First-principles data

When Ge on Al's site next to a vacancy of Al in wurtzite AlN [P63mc] (charge +1, spin 3/2, about Cs symmetry, nucleus: Al with 4 N at 1.87 to 1.88 Å, 1.88 Å from the atom with the most spin, mean of 2 alike) is calculated with DD-PBE0 on HSE06 geometries (remark: the isotropic part lacks core polarization), the isotropic ²⁷Al hyperfine coupling a is -9.37 MHz and the axial ²⁷Al hyperfine coupling b (A∥ = a + 2b) is 0.43 MHz.